Crystal; Case; Method; Remark; Result
2-dimethylaminoethanol adsorbed on bare Cu(111); adsorbed as the whole molecule, 1.14 per square nanometre; r2SCAN+rVV10; -; "E_def,surf 0.13 eV; deformation energy of the adsorbate 0.28 eV; interaction energy of the deformed adsorbate and surface -1.44 eV; nonlocal dispersion component of E_ads -0.54 eV"
NEtMe2 adsorbed on α-cristobalite SiO2(101) with 4.9 single silanols per nm²; adsorbed as the whole molecule, 0.61 per square nanometre; r2SCAN+rVV10; -; "E_def,surf 0.30 eV; deformation energy of the adsorbate 0.02 eV; interaction energy of the deformed adsorbate and surface -1.28 eV; nonlocal dispersion component of E_ads -0.28 eV"
O2 adsorbed on OH-terminated amorphous Al2O3 (7.2 OH nm⁻²); adsorbed as the whole molecule, 0.90 per square nanometre; r2SCAN+rVV10; "one small patch, and a learned potential made the glass; the surface is metastable, as it has a lower form"; "E_def,surf 0.01 eV; deformation energy of the adsorbate 0.00 eV; interaction energy of the deformed adsorbate and surface -0.23 eV; nonlocal dispersion component of E_ads -0.15 eV; ΔE_ZPE on adsorption 0.02 eV; highest normal-mode wavenumber of the adsorbate in the harmonic approximation 1614 cm⁻¹"
Ta(NtBu)(NEt2)3 adsorbed on bare monoclinic HfO2(-111); coverage 0.57 per nm², intact; r2SCAN+rVV10; -; "E_def,surf 1.09 eV; deformation energy of the adsorbate 2.39 eV; interaction energy of the deformed adsorbate and surface -6.30 eV; nonlocal dispersion component of E_ads -1.50 eV"
acetic acid adsorbed on β-Si3N4(0001) with 6.0 OH and 6.0 NH per nm²; coverage 0.67 per nm², intact; r2SCAN+rVV10; the surface is metastable, as it has a lower form; "E_def,surf 0.22 eV; deformation energy of the adsorbate 0.05 eV; interaction energy of the deformed adsorbate and surface -1.10 eV; nonlocal dispersion component of E_ads -0.20 eV"
W(CO)6 on the Si(100)-(2×1):Cl surface, one Cl on every dimer atom; adsorbed as the whole molecule, 0.85 per square nanometre; r2SCAN+rVV10; -; "E_def,surf 0.22 eV; deformation energy of the adsorbate 0.00 eV; interaction energy of the deformed adsorbate and surface -0.56 eV; nonlocal dispersion component of E_ads -0.50 eV"
SiMe4 adsorbed on hydroxylated anatase TiO2(001), with 4.7 terminal OH per nm²; adsorbed as the whole molecule, 0.78 per square nanometre; r2SCAN+rVV10; the real surface's reconstruction is left out; "E_def,surf 0.01 eV; deformation energy of the adsorbate 0.01 eV; interaction energy of the deformed adsorbate and surface -0.48 eV; nonlocal dispersion component of E_ads -0.29 eV"
MgCp2 adsorbed on TiN(111), with a full layer of NH in the places of the next N; coverage 1.08 per nm², intact; r2SCAN+rVV10; an idealized termination; "E_def,surf 0.02 eV; deformation energy of the adsorbate 0.01 eV; interaction energy of the deformed adsorbate and surface -0.60 eV; nonlocal dispersion component of E_ads -0.45 eV"